Compound & Case & Theory & Remark & Result \\
\hline
α-cristobalite SiO2(101) with 4.9 Q3 silanols per nm² & etch step (*NH)(*O)2SiF + HCl(g) → (*O)2SiClF···*NH2 (HCl adding across the Si-N back bond; NH in place of one of the site's O neighbours), 1.63 nm² slab cell & transition-state theory on ωB97M-V//r²SCAN+rVV10 with a CCSD(T) cluster correction & r2SCAN+rVV10 missed its lab check on barriers & log10 r (r in s⁻¹ per free site) from the gas phase at 1 Torr, 25 °C -9.3; log10 r (r in s⁻¹ per free site) from the gas phase at 1 Torr, 250 °C -4.4; log10 r (r in s⁻¹ per free site) from the gas phase at 1 Torr, 600 °C -1.7; log10 of the surface reaction rate constant in s⁻¹ at 25 °C, from the adsorbed state -4.2; log10 of the surface reaction rate constant in s⁻¹ at 250 °C, from the adsorbed state 2.6; log10 of the surface reaction rate constant in s⁻¹ at 600 °C, from the adsorbed state 6.1 \\
Cl-Si(100) surface (2×1, 1 Cl on each dimer atom) & etch step (*Si)2(*SiCl)SiCl + H2O(g) → (*Si)2SiCl(OH) + *SiHCl (H2O breaking the Si-Si dimer bond), A_cell = 1.18 nm² & transition-state theory on HSE06-D3(BJ)//r²SCAN+rVV10 with a ωB97M-V cluster correction & r2SCAN+rVV10 missed its lab check on barriers & log₁₀ of the barrier-crossing rate (s⁻¹ per free site) from the gas phase at 25 °C and 1 Torr -18.6; log₁₀ of the barrier-crossing rate (s⁻¹ per free site) from the gas phase at 250 °C and 1 Torr -9.7; log₁₀ of the barrier-crossing rate (s⁻¹ per free site) from the gas phase at 600 °C and 1 Torr -4.8 \\